Calculated properties

formula; space group; method; reflectance at 450 nm [%]; reflectance at 550 nm [%]; reflectance at 633 nm [%]; reflectance at 650 nm [%]
FrKTe4; P4/mmm; r2SCAN+rVV10; 68; 69; 69; 69
cubic CdCu2Zr; No. 225; DFT (r2SCAN); 44; 38; 45; 49
orthorhombic AuY3Se2; No. 71; r2SCAN+rVV10; 28; 41; 37; 37
CaPt5Ga2; Immm; DFT (r2SCAN); 61; 58; 57; 56
orthorhombic ZnZr2Sc; No. 71; DFT (r2SCAN); 58; 56; 57; 58
orthorhombic Zn3Pd4Hf; No. 51; DFT (r2SCAN); 46; 44; 56; 57
hexagonal CoEuOSe; No. 186; DFT (r2SCAN); 17; 15; 14; 15
TaRu2P; Pnma; DFT (r2SCAN); 59; 57; 56; 56